Task: estimate the LAK on r2SCAN geometries result for an O atom (bonded to 2 Ga and 1 Zn; 2.58 Å from the defect) at an O vacancy holding one H (charge -1; as H on metal; the missing O was bonded to 2 Ga and 1 Zn; nearest metals Ga at 1.6 Å, Zn at 1.7 Å, Ga at 2.1 Å, Ga at 3.1 Å and Zn at 3.5 Å) in InGaZnO4 quenched into the amorphous state at 3 K ps⁻¹ (remark: such values missed their lab check; a learned potential made the glass; it may ionize in a larger cell; metals trap two of the electrons, and in HSE06 such forms are almost never as stable as charge +1).
Answer: ¹⁷O C_Q 4.49 MHz